Q: What does HSE06+D3(BJ) give for PtSe2Cl6 (P-1, #2) (remark: doubtful)?
A: The hole mass (harmonic mean over directions) is 1.337 m_e.

Task: estimate the DFT-PBEsol result for AgInSiSe4 (I-4).
Answer: hole mass (harmonic mean over directions) 0.353 m_e, shear modulus (Hill average) 19.18 GPa, Young's modulus (Hill average) 48.68 GPa, elastic constant C11 52.09 GPa and elastic constant C12 27.54 GPa

Q: What does DFT-PBEsol give for Li2MgCdN2 (R3m)?
A: The hole mass (harmonic mean over directions) is 0.340 m_e, the shear modulus (Hill average) is 56.23 GPa, the Young's modulus (Hill average) is 141.9 GPa, the elastic constant C11 is 168.1 GPa and the elastic constant C12 is 45.04 GPa.

Q: What does DFT-HSE06 give for Ca2CdWO6 (R3) (remark: doubtful)?
A: The hole mass (harmonic mean over directions) is 3.778 m_e.